First-principles data

r²SCAN + Landauer transport run on interstitial O at the asymmetric 35.4° grain boundary (1 -4 1)/(-11 -4 5) (Σ27) in bcc W, site ranked 80 of 88 from the most stable by a learned potential, 0.78 solute atoms per nm² (remark: this method missed its lab check on pure metals' clean boundaries; it moved off that site as it relaxed) finished: solute-induced increase in specific grain boundary resistance = 0.206 fΩ m², areal resistance = 1.66 fΩ m², 1 − T̄ for electrons incident from the (1 -4 1) grain (T̄ = mean transmission probability) = 59.2 %, 1 − T̄ for electrons incident from the (-11 -4 5) grain (T̄ = mean transmission probability) = 58.2 %, G/A (Landauer) = 0.3538 ×10¹⁵ S/m²
r²SCAN + Landauer transport run on Σ27 (115)[1-10] symmetric tilt GB in fcc Cu containing Ta, substitutional at Cu site, 1.0 solute atoms/nm² (remark: this method missed its lab check on pure metals' clean boundaries; may depend on the cell's size; may not be converged; the boundary changed form in its last relaxation) finished: solute-induced increase in specific grain boundary resistance = 0.221 fΩ m², areal resistance = 0.342 fΩ m², 1 − T̄ (T̄ = mean electron transmission probability) = 27.9 %, G/A (Landauer) = 0.8146 ×10¹⁵ S/m²